Calculated properties

N_i point defect near the SiO2-on-Si3N4 interface, on the a-SiO2 side, 1.2 Å from interface 1, bonds: 1 N at charge +3, 3 Si at charge -3 by HISS (remark: one site in one model; its rebonding leaves an atom further out short of a bond; the defect moves or rebonds away from this site; not converged with the cell's size; its depth differs with its charge; the same calculation in HSE06 missed its lab check) -> transition level above valence band of amorphous Si3N4 (+2/+1) 0.76 eV